First-principles data

Crystal	Theory	Minimum bond length from adsorbed-species carbon to surface iridium [Å]	Longest intra-adsorbate C-C bond length [Å]
Ir(211) with adsorbed CCHCHCCCHCC	rev-vdW-DF2	1.92	1.49